First-principles data

Compound & Symmetry & Theory & Result \\
\hline
MgBe2Te3 & #36 & r2SCAN & mass per unit volume 4.53 g/cm³; signed distance to the hull of all other phases (positive above) 34 meV per atom; crystal binding energy relative to isolated atoms 3.32 eV/atom \\
LiMg7Ti8O24 & #146 & r²SCAN+U & mass per unit volume 3.81 g/cm³; signed distance to the hull of all other phases (positive above) 38 meV per atom; DOS(EF) 0.36 per eV per atom \\